Simulation summary

We ran RPBE//rev-vdW-DF2 on the splitting of surface-bound SiO into adsorbed oxygen and silicon atoms on Ru(0001) (remark: not checked against measurements) and found that its reaction energy with each species adsorbed separately is -0.24 eV.